Simulation summary

* (111) surface of germanium with every outermost atom terminated by a single hydrogen atom, etch step (*Ge)GeCl3 → *GeCl + GeCl2(g) (GeCl2 leaving; once the site has reacted with 2 HCl), 1.25 nm² surface cell: r²SCAN+rVV10 (remark: may include the relief of strain in an etched pit) equilibrium length of the product's new Ge-Cl bond 2.26 Å
* bare rutile GeO2(110), etch step *Ge + *OH + HCl(g) → *Ge-Cl + H2O(g) (HCl turning OH into H2O; once the site has reacted with 1 HCl), 1.07 nm² cell: r²SCAN+rVV10 (remark: sensitive to the slab's thickness) equilibrium length of the product's new Ge-Cl bond 2.18 Å